{"compound": "monoclinic Tl₄GeS₄", "space_group": "Cc", "system": "(132̄) slab", "method": "r2SCAN", "specific surface energy [J/m^2]": 0.14}
{"compound": "ThNi2H6", "space_group": "P-62m", "method": "r2SCAN", "remark": "the magnetic order is undecided", "site magnetic moment (max.) [μB]": 0.22, "μ_0M [T]": 0.00, "abs(P(E_F)) [%]": 0.00, "energetic preference for ferromagnetism over the lowest-lying alternative ordering [meV per magnetic atom]": 0.0}